Calculated properties

Ti substituting for Si at the coincidence interface of tetragonal MoSi2(110) with Ta-terminated WC-type TaN(0001), area per solute 0.71 nm², supercell with 4:9 surface cells, rotation angle 0.1°, in-plane strains in TaN of 2.8% and 2.5% by r2SCAN (remark: not checked against measurements; an idealized interface, with no sites tried inside the TaN; the host has moments that may be an artifact; the conductor would break within itself first) -> free-surface segregation energy from a substitutional site in bulk MoSi2 (negative if bound), solute on the MoSi2 fracture surface -1.49 eV
Al atom replacing Si at the coincident-lattice interface between tetragonal MoSi2(110) and the (0001) face of Ru, areal solute density 1/1.24 nm⁻², commensurate 7:19 surface cells, θ = 4.2°, ε(Ru) = 1.6%, 1.3% by r2SCAN (remark: not checked against measurements; an idealized interface, with no sites tried inside the Ru; the conductor would break within itself first) -> free-surface segregation energy from a substitutional site in bulk MoSi2 (negative if bound), solute on the MoSi2 fracture surface -0.26 eV
Si-site C substitution at the coincidence interface joining tetragonal MoSi2(110) to TiN(001), area per solute 1.06 nm², supercell with 6:12 surface cells, rotation angle 1.7°, in-plane strains in TiN of 2.7% and -3.8% by r2SCAN (remark: not checked against measurements; an idealized interface, with no sites tried inside the TiN) -> free-surface segregation energy from a substitutional site in bulk MoSi2 (negative if bound), solute on the MoSi2 fracture surface -1.58 eV